| compound | system | method | remark | thermodynamic transition level ε(+1/-1) relative to the valence band maximum of amorphous Al2O3 [eV] |
|---|---|---|---|---|
| O vacancy with added Cl near the amorphous Al2O3/amorphous SiO2 interface | 1.2 Å into the a-Al2O3 from interface 1 | DFT (r2SCAN) | one site in one model; the glass itself may hold the carrier; includes a wider rearrangement of the stack; the same calculation in HSE06 missed its lab check | 3.65 |